crystal; symmetry; case; method; remark; change in the rigid work of separation per Mn atom (from the pure crystal's) [eV]; peak traction (in rigid separation, estimated at r2SCAN's peak opening) [GPa]; relative change in the peak traction (from the pure crystal's, estimated at r2SCAN's peak opening) [%]
Rh; Fm-3m; cleavage through a sheet of Mn on Rh sites in the (111) plane, manganese sheet concentration 4.0/nm², equivalent to 1 in every 4 primitive planar cells, neutral supercell, split at an interlayer distance of 2.19 Å; RPBE on rescaled r2SCAN geometries; not checked against measurements; -0.03; 28.6; -4.1